compound; system; theory; remark; mixing enthalpy ΔH_mix with respect to BiSbTe3 and BiSbSe3 in the same 2D structure [meV/atom]
BiSbTe2Se; two-dimensional (2D) nanosheet; PBEsol+D3; doubtful: it includes the strain energy of another functional's geometry; 20.92